Simulation summary

orthorhombic BaSr2NbO5 [Immm]; r2SCAN meta-GGA; minimum niobium–oxygen bond distance d_min 2.00 Å; minimum strontium–oxygen bond distance d_min 2.46 Å; minimum barium–oxygen bond distance d_min 2.97 Å
tetragonal MgAg2Ge [P4/mmm]; r2SCAN meta-GGA; closest Ag–Ag contact distance 2.91 Å; minimum magnesium–germanium bond distance d_min 2.91 Å
TaRu3Ga2 [P4/mmm]; r2SCAN meta-GGA; minimum ruthenium–gallium bond distance d_min 2.60 Å; minimum tantalum–ruthenium bond distance d_min 2.67 Å
RhPtBi6 [C2/m]; r²SCAN+rVV10; minimum rhodium–bismuth bond distance d_min 2.71 Å; minimum platinum–bismuth bond distance d_min 2.76 Å
trigonal CsCdCrCl6 [P312]; r²SCAN+U+rVV10; minimum chromium–chlorine bond distance d_min 2.36 Å; minimum cadmium–chlorine bond distance d_min 2.62 Å; minimum cesium–chlorine bond distance d_min 3.42 Å
monoclinic La6Co3Cu [P2_1/m]; r2SCAN meta-GGA; minimum lanthanum–cobalt bond distance d_min 2.61 Å; minimum lanthanum–copper bond distance d_min 3.11 Å
monoclinic LiTbP4O12 (lithium terbium polyphosphate) [C2/c]; r2SCAN meta-GGA; minimum phosphorus–oxygen bond distance d_min 1.49 Å; minimum lithium–oxygen bond distance d_min 1.96 Å; minimum terbium–oxygen bond distance d_min 2.30 Å
cubic Fr2NaAsF6 [Fm-3m]; r2SCAN meta-GGA; minimum arsenic–fluorine bond distance d_min 2.08 Å; minimum sodium–fluorine bond distance d_min 2.42 Å; minimum francium–fluorine bond distance d_min 3.19 Å
monoclinic Tl2MnPaS4 [P2/m]; r2SCAN meta-GGA; minimum manganese–sulfur bond distance d_min 2.62 Å; minimum protactinium–sulfur bond distance d_min 2.66 Å; minimum thallium–sulfur bond distance d_min 3.24 Å
cubic MnNiZnGa [F-43m]; r2SCAN meta-GGA; minimum manganese–zinc bond distance d_min 2.56 Å; minimum nickel–gallium bond distance d_min 2.56 Å; minimum nickel–zinc bond distance d_min 2.56 Å
tetragonal Ti6CoZn [I4/mmm]; r2SCAN meta-GGA; minimum titanium–cobalt bond distance d_min 2.68 Å; minimum titanium–zinc bond distance d_min 2.68 Å; closest Ti–Ti contact distance 2.87 Å
hexagonal NbNiIr [P6_3/mmc]; r2SCAN meta-GGA; minimum niobium–nickel bond distance d_min 2.45 Å; closest Ir–Ir contact distance 2.69 Å
Rb2Sc2USe6 [C2/m]; r²SCAN+rVV10; minimum scandium–selenium bond distance d_min 2.72 Å; minimum uranium–selenium bond distance d_min 2.82 Å; minimum rubidium–selenium bond distance d_min 3.38 Å
trigonal HfTiInC [P-3m1]; r2SCAN meta-GGA; minimum titanium–carbon bond distance d_min 2.16 Å; minimum hafnium–carbon bond distance d_min 2.24 Å; minimum titanium–indium bond distance d_min 3.03 Å
orthorhombic RhVO4 (rhodium orthovanadate) [Pnc2]; r2SCAN meta-GGA; minimum vanadium–oxygen bond distance d_min 1.73 Å; minimum rhodium–oxygen bond distance d_min 1.99 Å
orthorhombic Na4LiCuF8 [Cmmm]; r2SCAN meta-GGA; minimum copper–fluorine bond distance d_min 1.89 Å; minimum lithium–fluorine bond distance d_min 1.91 Å; minimum sodium–fluorine bond distance d_min 2.25 Å
trigonal Sc3RhCu2 [P-3m1]; r2SCAN meta-GGA; minimum scandium–copper bond distance d_min 2.78 Å; minimum scandium–rhodium bond distance d_min 2.78 Å
Ba2PdIrO6 [C2/m]; r2SCAN meta-GGA; minimum iridium–oxygen bond distance d_min 2.01 Å; minimum palladium–oxygen bond distance d_min 2.03 Å; minimum barium–oxygen bond distance d_min 2.77 Å
monoclinic C5H4ClGeNOS [P2_1/c]; r²SCAN+rVV10; minimum hydrogen–carbon bond distance d_min 1.08 Å; minimum nitrogen–carbon bond distance d_min 1.35 Å; minimum nitrogen–oxygen bond distance d_min 1.35 Å; minimum carbon–sulfur bond distance d_min 1.72 Å; minimum germanium–oxygen bond distance d_min 1.94 Å; minimum germanium–chlorine bond distance d_min 2.37 Å
La3SeI7 [P3m1]; r²SCAN+rVV10; minimum lanthanum–selenium bond distance d_min 2.89 Å; minimum lanthanum–iodine bond distance d_min 3.18 Å
monoclinic BaEuI2Br2 [P2/c]; r²SCAN+rVV10; minimum europium–bromine bond distance d_min 3.03 Å; minimum europium–iodine bond distance d_min 3.15 Å; minimum barium–bromine bond distance d_min 3.39 Å
tetragonal Nb2Zn [P4_2/mnm]; r2SCAN meta-GGA; closest Nb–Nb contact distance 2.58 Å; closest Zn–Zn contact distance 2.58 Å
K2CO3 [P63/mmc]; r2SCAN meta-GGA; minimum carbon–oxygen bond distance d_min 1.29 Å; minimum potassium–oxygen bond distance d_min 2.65 Å
tetragonal Hf2MoGa5 [I4/mmm]; r2SCAN meta-GGA; closest Ga–Ga contact distance 2.86 Å; minimum hafnium–gallium bond distance d_min 2.86 Å; minimum hafnium–molybdenum bond distance d_min 2.86 Å
FePt4Ag [P4/mmm]; r2SCAN meta-GGA; minimum iron–platinum bond distance d_min 2.66 Å; closest Ag–Ag contact distance 2.75 Å; closest Pt–Pt contact distance 2.75 Å
hexagonal Ca5Sn3 [P6_3/mcm]; r2SCAN meta-GGA; minimum calcium–tin bond distance d_min 3.20 Å
La5Ag2 [C2/c]; r2SCAN meta-GGA; minimum lanthanum–silver bond distance d_min 3.03 Å
Sr8CrRh3O16 [I-42m]; r2SCAN meta-GGA; minimum chromium–oxygen bond distance d_min 1.88 Å; minimum rhodium–oxygen bond distance d_min 1.95 Å; minimum strontium–oxygen bond distance d_min 2.44 Å
CoPd3 [Pmm2]; r2SCAN meta-GGA; minimum cobalt–palladium bond distance d_min 2.68 Å; closest Pd–Pd contact distance 2.69 Å
monoclinic CaSbO2I [P2_1/m]; r2SCAN meta-GGA; minimum antimony–oxygen bond distance d_min 1.98 Å; minimum calcium–oxygen bond distance d_min 2.32 Å; minimum calcium–iodine bond distance d_min 3.30 Å
monoclinic C11H15AgCl2N2O6S [P2_1]; r²SCAN+rVV10; minimum oxygen–hydrogen bond distance d_min 0.97 Å; minimum nitrogen–hydrogen bond distance d_min 1.01 Å; minimum carbon–hydrogen bond distance d_min 1.08 Å; minimum carbon–nitrogen bond distance d_min 1.34 Å; closest C–C contact distance 1.38 Å; minimum oxygen–sulfur bond distance d_min 1.45 Å
tetragonal VWMn2 [P4/mmm]; r2SCAN meta-GGA; minimum vanadium–manganese bond distance d_min 2.56 Å; minimum tungsten–manganese bond distance d_min 2.63 Å